Pnnm CuSe2(010) on R-3 CaPtF6(01-12) by r²SCAN+rVV10 => shortest film–substrate distance 2.20 Å, interface dipole (ID) 0.28 eV